Calculated properties

[optPBE-vdW] SrMn2C2 (I4/mmm): net magnetization = 0.7 μB per atom
[r2SCAN] MnCo4Te6 (R-3, no. 148) (remark: not the ground state): net magnetization = 0.7 μB per atom
[HSEsol] ZnVO3 (Cmcm): net magnetization = 0.2 μB per atom
[HSE06] Ni2AuCu (P4mm) (remark: doubtful: the run may have ended in a false, metastable or unconverged electronic or spin state): net magnetization = 0.4 μB per atom